DFT results

HSE06 run on m-zirconium oxide, C_O–Hf_Zr center, charge -1, spin 1/2, on the O site with 4 Zr at a mean 2.21 Å, about C1 symmetry, nucleus: O with 4 Zr at 2.14 to 2.28 Å, 2.69 Å from the atom with the most spin (remark: this charge is never the stable one) finished: Fermi contact hyperfine coupling a_iso of ¹⁷O = -5.83 MHz, ¹⁷O dipolar hyperfine coupling T (A∥ = a_iso + 2T) = -4.20 MHz, ¹⁷O quadrupolar coupling constant CQ = -0.79 MHz, nuclear quadrupole coupling asymmetry η = 0.58, atomic spin population (Voronoi partitioning) = 0.023 electrons, s-orbital spin population in the atom's PAW sphere = 0.001 electrons
r2SCAN molecular dynamics run on initially bare TiN(100), after 11.2 exchanges per nm² of N for 2 O, one impact of a neutral 25 eV Ar atom, incident along the normal, aimed at a point 0.1 Å from the highest Ti atom, on a line that passes 0.10 Å from Ti at the top and 1.69 Å from O 0.4 Å above the top, slab at 0 K, depths below the host's highest atom, negative above it (remark: one trajectory, not a mean) finished: projectile depth at 46.7 fs = -1.66 angstrom, projectile depth at 63.4 fs = -2.25 angstrom, projectile depth at 81.5 fs = -2.91 angstrom, projectile depth at 98.3 fs = -3.52 angstrom
HSE06 run on ferroelectric LiNbO3 (space group R3c), Br on O's site finished: nearest-neighbor Br-O distance (charge state +7) = 1.64 angstrom, off-centre displacement of the Br atom at charge +7 = 2.09 angstrom, nearest-neighbor Br-O distance (charge state +5) = 1.70 angstrom, off-centre displacement of the Br atom at charge +5 = 1.56 angstrom, nearest-neighbor Br-Li distance (charge state +1) = 2.28 angstrom, off-centre displacement of the Br atom at charge +1 = 0.38 angstrom
HSE06 run on zincblende gallium(III) phosphide (space group F-43m), Si_Ga–V_Ga center, charge 0, spin 1, about Cs symmetry, nucleus: Si with 4 P at 2.23 to 2.30 Å, part of the defect, 4.55 Å from the atom with the most spin (remark: the isotropic part lacks core polarization) finished: ²⁹Si Fermi contact term = 3.48 MHz, A_dip(²⁹Si) (A∥ = A_iso + 2A_dip) = 0.19 MHz
PBEsol on HSE06 geometries run on quartz (silicon dioxide) (space group P3221), S_O–V_O center, charge +1, spin 1/2, about C1 symmetry, nucleus: O with 2 Si at 1.61 to 1.62 Å, 3.19 Å from the atom with the most spin (remark: this charge is never the stable one) finished: Fermi contact hyperfine coupling a_iso of ¹⁷O = -14.1 MHz, ¹⁷O dipolar hyperfine coupling T (A∥ = a_iso + 2T) = -1.75 MHz, ¹⁷O quadrupolar coupling constant CQ = -5.16 MHz, atomic spin population (Voronoi partitioning) = 0.027 electrons
HSE06 run on β-gallia (space group C2/m), Al_Ga–Mg_Ga center, charge 0, spin 1/2, on the Ga site with 6 O at a mean 2.00 Å and the Ga site with 6 O at a mean 2.00 Å, about C1 symmetry, nucleus: Mg with 6 O at 1.97 to 2.17 Å, part of the defect, 2.17 Å from the atom with the most spin finished: magnesium-25 quadrupole coupling constant eQV_zz/h = 8.10 MHz, nuclear quadrupole coupling asymmetry η = 0.74, atomic spin population (Voronoi partitioning) = -0.004 electrons, s-orbital spin population in the atom's PAW sphere = -0.001 electrons, p-orbital spin population in the atom's PAW sphere = -0.001 electrons
harmonic transition-state theory on rev-vdW-DF2 run on loss of one H atom from adsorbed HCHO to the Mo(110) surface, leaving HCO* and H*, at a bromine precoverage of 6.2 atoms per nm², slab cell with a surface area of 1.12 nm² (remark: this method missed its lab check on clean surfaces' barriers; any barrier to entering the layer is left out) finished: log10 of the unblocked reaction probability per gas-surface encounter at 300 °C (no blocking by the layer) = 0.0
HISS run on ordered Hf0.5Zr0.5O2 (space group Pc), point defect Au_Hf, spin magnetic moments of 1 and 0 μB in charge states -2 and -3, respectively (remark: it has rearranged away from the named sites; one vibration describes it poorly; such values missed their lab check) finished: Huang–Rhys factor S for relaxation in charge state -2 from the geometry of charge state -3 = 99, energy of the effective phonon mode at charge -2, 1D configuration coordinate for the -2/-3 transition = 17 meV, Huang–Rhys factor S for relaxation in charge state -3 from the geometry of charge state -2 = 79, energy of the effective phonon mode at charge -3, 1D configuration coordinate for the -2/-3 transition = 16 meV, PL FWHM (0 K, electron capture, initial charge -2) = 0.39 eV
optB86b-vdW on r2SCAN geometries run on Re (rhenium) (space group P63/mmc), point defect Ga_Re (remark: not checked against measurements) finished: dissolution energy of Ga, referenced to bulk Ga = 0.45 eV
RPBE//r2SCAN+rVV10 run on bare GaAs(111)B surface in its (2×2) phase, reaction HCl(g) → Cl* + H* (dissociative adsorption) at two atoms of one trimer (bare As and bare As), in-plane supercell area 1.66 nm² (remark: r2SCAN+rVV10 missed its lab check on barriers; a lower path may exist) finished: activation energy from the adsorbed state = 1.32 eV, transition-state energy relative to the separated reactants = 1.26 eV, energy barrier of the reverse step = 0.04 eV
HISS run on C_Si–H complex near the interface between SiO2 and the polar faces of 4H-SiC, depth 3.8 Å in the 4H-SiC, SiO2 on C-face (000-1), interface 2 (remark: one site in one model; the passivant doesn't stay bonded at the defect; not checked against measurements) finished: ΔEr for passivation at EF = (Ec + Ev)/2 of 4H-SiC (atoms exchanged with H2 molecules, negative = exothermic) = 0.24 eV
r2SCAN+rVV10 run on a single Zn adatom on Si(100)-(2×1), with one H on each dimer atom finished: shortest distance to an H atom at the transition state of the lowest-barrier hop = 2.94 angstrom, perpendicular height at the transition state for the most favourable hop, referenced to the clean surface's highest atom = 2.04 angstrom, q_Bader(TS), lowest-barrier hop = 0.02 e, abs(μ_spin) on the adatom (Hirshfeld, easiest-hop saddle) = 0.00 μB